Calculated properties

Task: estimate the DD-RSH-CAM with spin-orbit coupling result for monoclinic sodium zirconium sulfide Na2ZrS3 in #12.
Answer: calculated band gap 3.27 eV

Q: What does r2SCAN+rVV10 give for triclinic FeSi4P4 in #1?
A: The density is 3.41 g/cm³, the energy above competing phases is -38 meV/atom and the cohesive energy is 4.55 eV/atom.

Q: What does HSE06 give for orthorhombic SiSeS in #46?
A: The calculated band gap is 3.21 eV.

Q: What does r2SCAN+U give for Y2W2O7 in I41/a?
A: The volume is 12.5 Å³ per atom.

Task: estimate the HSE06 result for cubic LiTlC4N4 in #215.
Answer: formation energy 0.57 eV per atom

Q: What does r2SCAN+rVV10 give for monoclinic BiTeO4 in #9?
A: The magnetic moment is 0.00 μB per atom.

Q: What does rev-vdW-DF2 give for rhombohedral ZrSnB2O6 in #148?
A: The density is 4.45 g/cm³ and the energy above competing phases is 54 meV/atom.

Q: What does r2SCAN+rVV10 give for monoclinic In2ZnTeSe3 in #10?
A: The magnetic moment is 0.00 μB per atom.